DFT results

* clean anatase TiO2(101) surface, surface Ti atom (bonded to 5 O, and to N of the adsorbate; 0.7 Å below the adsorbate-free surface's top heavy atom) beside intact adsorbed benzotriazole, surface coverage 0.86 nm⁻²: PBEsol ΔSCF on r²SCAN+rVV10 geometries (remark: its lab check passed, but had no case like this; less sure, as electrons probably drifted into a level that the hole pulls down; less sure for a transition metal in a compound) core-level Ti 2p3/2 binding-energy shift (relative to the substrate's own line) 0.00 eV